{"formula": "ErS2", "sg": "No. 129", "xc": "PBEsol", "a-axis length [Å]": 3.744, "lattice parameter c [Å]": 7.949, "D_calc [g cm⁻³]": 6.897, "⟨d_NN⟩ [Å]": 2.705}
{"formula": "WGeSi", "sg": "No. 107", "case": "+1% biaxial strain in the (001) plane", "xc": "PBE", "a-axis length [Å]": 3.318, "lattice parameter c [Å]": 8.049, "D_calc [g cm⁻³]": 10.66, "⟨d_NN⟩ [Å]": 2.645, "shortest W–neighbor distance in the first coordination shell [Å]": 2.667, "maximum distance from W to its first-shell neighbors [Å]": 2.749}
{"formula": "BaSrGa4Te8", "sg": "No. 5", "xc": "PBEsol", "a-axis length [Å]": 10.62, "b-axis lattice constant [Å]": 8.285, "lattice parameter c [Å]": 10.62, "D_calc [g cm⁻³]": 5.552, "⟨d_NN⟩ [Å]": 2.759, "interaxial angle β in the conventional cell [deg]": 102.7}
{"formula": "Fe5Co2Pd2Ni", "sg": "No. 38", "case": "+1% uniaxial strain along [100]", "xc": "PBEsol", "a-axis length [Å]": 2.714, "b-axis lattice constant [Å]": 4.127, "lattice parameter c [Å]": 21.34, "D_calc [g cm⁻³]": 9.290, "⟨d_NN⟩ [Å]": 2.428, "shortest Co–neighbor distance in the first coordination shell [Å]": 2.331}
{"formula": "h-MgO", "sg": "No. 194", "case": "at 4 GPa", "xc": "PBEsol", "a-axis length [Å]": 3.459, "lattice parameter c [Å]": 4.158, "D_calc [g cm⁻³]": 3.107, "⟨d_NN⟩ [Å]": 1.997, "shortest O–neighbor distance in the first coordination shell [Å]": 1.997, "maximum distance from O to its first-shell neighbors [Å]": 2.079, "measured": "MgO (periclase, Fm-3m) at ambient pressure: density 3.6 g/cm³ (specific gravity)"}
{"formula": "ordered Ga0.5Al0.5P", "sg": "No. 156", "xc": "PBEsol", "a-axis length [Å]": 3.844, "lattice parameter c [Å]": 6.328, "D_calc [g cm⁻³]": 3.253, "⟨d_NN⟩ [Å]": 2.358, "shortest P–neighbor distance in the first coordination shell [Å]": 2.357, "maximum distance from P to its first-shell neighbors [Å]": 2.374}
{"formula": "WMoS2Te2", "sg": "No. 6", "case": "+1.6% uniaxial strain along [010]", "xc": "PBE+D3(BJ)", "a-axis length [Å]": 5.984, "b-axis lattice constant [Å]": 3.329, "lattice parameter c [Å]": 12.95, "D_calc [g cm⁻³]": 7.720, "⟨d_NN⟩ [Å]": 2.521, "shortest W–neighbor distance in the first coordination shell [Å]": 2.386}
{"formula": "MnSnTa2O8", "sg": "No. 12", "case": "+0.8% biaxial strain in the (100) plane", "xc": "PBEsol", "a-axis length [Å]": 8.729, "b-axis lattice constant [Å]": 5.983, "lattice parameter c [Å]": 6.665, "D_calc [g cm⁻³]": 6.338, "⟨d_NN⟩ [Å]": 1.878, "shortest Sn–neighbor distance in the first coordination shell [Å]": 2.027, "measured": "unstrained MnSnTa2O8 (wodginite, C2/c): density 7.69 g/cm³ (single crystal, natural mineral)"}
{"formula": "Ag4CuInSn2", "sg": "No. 6", "xc": "r2SCAN", "a-axis length [Å]": 5.829, "b-axis lattice constant [Å]": 4.551, "lattice parameter c [Å]": 5.877, "D_calc [g cm⁻³]": 9.023, "⟨d_NN⟩ [Å]": 2.778, "interaxial angle β in the conventional cell [deg]": 90.55}
{"formula": "ordered MnSe0.25Te0.75", "sg": "No. 99", "xc": "rev-vdW-DF2", "a-axis length [Å]": 4.063, "lattice parameter c [Å]": 12.05, "D_calc [g cm⁻³]": 5.686, "⟨d_NN⟩ [Å]": 2.587}
{"formula": "GeTiO4", "sg": "No. 164", "case": "+2.25% uniaxial strain along [11-20]", "xc": "PBEsol", "a-axis length [Å]": 5.726, "lattice parameter c [Å]": 18.86, "D_calc [g cm⁻³]": 2.251, "⟨d_NN⟩ [Å]": 1.755, "shortest Ge–neighbor distance in the first coordination shell [Å]": 1.737, "maximum distance from Ge to its first-shell neighbors [Å]": 1.750}
{"formula": "beta-Ge3N4", "sg": "P63/m", "case": "-0.8% uniaxial strain along [0001]", "xc": "PBE", "a-axis length [Å]": 8.142, "lattice parameter c [Å]": 3.089, "D_calc [g cm⁻³]": 5.129, "⟨d_NN⟩ [Å]": 1.850, "shortest N–neighbor distance in the first coordination shell [Å]": 1.850, "maximum distance from N to its first-shell neighbors [Å]": 1.864, "measured": "unstrained Ge3N4 (rhombohedral, R-3): density 5.29 g/cm³ (X-ray); unstrained Ge3N4 (β, P63/m): a = 8.038, c = 3.074 Å"}
{"formula": "AlB2N3", "sg": "No. 155", "xc": "r²SCAN+D3(BJ)", "a-axis length [Å]": 4.675, "lattice parameter c [Å]": 20.08, "D_calc [g cm⁻³]": 2.376, "⟨d_NN⟩ [Å]": 1.523}
{"formula": "In10SbP3As6", "sg": "No. 1", "xc": "PBEsol", "a-axis length [Å]": 6.087, "b-axis lattice constant [Å]": 9.585, "lattice parameter c [Å]": 9.588, "D_calc [g cm⁻³]": 5.380, "⟨d_NN⟩ [Å]": 2.597, "shortest In–neighbor distance in the first coordination shell [Å]": 2.554}
{"formula": "NaS2", "sg": "No. 122", "xc": "PBE+D3(BJ)", "a-axis length [Å]": 9.443, "lattice parameter c [Å]": 11.53, "D_calc [g cm⁻³]": 2.251, "⟨d_NN⟩ [Å]": 2.319, "min. NN distance for Na [Å]": 2.764, "measured": "a = 9.596, c = 11.788 Å (tetragonal), density 2.08 g/cm³"}
{"formula": "Fe2PdNi", "sg": "Pmm2", "xc": "PBEsol", "a-axis length [Å]": 2.583, "b-axis lattice constant [Å]": 4.172, "lattice parameter c [Å]": 4.489, "D_calc [g cm⁻³]": 9.502, "⟨d_NN⟩ [Å]": 2.525}